We ran r2SCAN on the (201) Ca2GeB2O7 surface (space group #113) (O termination above O, O and B, from the bulk band edges) and found that its ionisation energy is 6.8 eV.

When a native zinc interstitial (Zn_i) in ZnRhF5 (zinc rhodium fluoride) (space group #15) is calculated with r2SCAN with HSE06 band edges (remark: further charges may be stable), the emission FWHM at room temperature for hole capture in charge state +1 is 0.53 eV.

We ran HSE06 on the (110) NaGe3P3 surface (space group #26) (P termination above Na, from the bulk band edges) and found that its ionisation energy is 5.0 eV.

We ran HSE06 on the (001) SnBiBS4 surface (space group #4) (Bi termination above S, from the bulk band edges) and found that its E_vac − E_CBM is 3.1 eV.